Simulation summary

PBEsol ΔSCF on r2SCAN+rVV10 geometries predicts that a surface Ru atom (bonded to H, 6 Al and 4 Ru; 0.1 Å above the adsorbate-free surface's top heavy atom) beside reacted MeSH (split into CH3S (on Ru) and H (on Ru)) on clean RuAl(110) (adsorption density 1.00 nm⁻²) (remark: its lab check passed, but had no case like this; other products may be lower) has an EB(Ru 3d5/2) − EB(substrate Ru 3d5/2) of -0.06 eV.

PBE0-D3(BJ)//ωB97X-D3(BJ) gives the gas-phase dissociative electron attachment e⁻ + Si(OMe)2 → Si(OMe) + OCH3⁻ (remark: not checked against measurements) a 0 K thermochemical threshold energy of 3.16 eV.

r2SCAN meta-GGA predicts that ZrO2 (Pca2₁) doped with Si at 6.25% of the cation sublattice ((001) film, biaxial strain ε = -3%, one Zr30Si2O64 quasirandom cell, lowest-lying unconstrained +P to −P path found, 32 f.u.) (remark: not checked against measurements; the path passes a structure below both polar states) has a barrier height for polarization switching of 14.2 meV per formula unit.

optB88-vdW//r2SCAN+rVV10 gives the reaction MoCl5 → MoCl4* + Cl* at a full inhibitor layer of hexanethiol (bound by HexSH → C6H13S* + ½ H2; 5.6 per nm²), less one molecule per cell, on clean TiN(100) (in-plane cell area 1.78 nm²) (remark: not checked against measurements; from a constrained structure, not a true saddle; the inhibitors move aside, over an unknown barrier; the top may be a constrained point on the way into the layer) a saddle-point energy relative to the isolated reactants of -0.70 eV and an ETS(inhibited) − ETS(uninhibited), each at its best site of 4.37 eV.